Computed values

Q: What does HSE06 on r2SCAN geometries give for an O atom (bonded to 2 In and 1 Ga at 1.88 to 2.19 Å) in amorphous InGaZnO4 of low density (4.75 g/cm³) (defect-free, quenched sample 4) (remark: such values missed their lab check; a learned potential made the glass)?
A: The quadrupole coupling C_Q of ¹⁷O is 4.95 MHz.